Computed values

r²SCAN run on amorphous InGaZnO4 of low density (5.53 g/cm³), O atom (neighbours Ga at 2.12 Å (which has 5 O), In at 2.12 Å (6 O), In at 2.17 Å (5 O), In at 2.18 Å (4 O); 3.75 Å from the defect) at an O vacancy with one H 2.6 Å away (charge 0; as H on metal; the missing O was bonded to 4 In; the metals nearest to the vacant site are In at 2.1 Å, In at 2.2 Å, In at 2.6 Å, In at 2.7 Å and Ga at 3.6 Å) (remark: a learned potential made the glass; this form is never the stable one in HSE06) finished: s-projected atomic spin population (PAW sphere) = 0.004 electrons, p-projected spin density integrated over the atomic PAW sphere = 0.053 electrons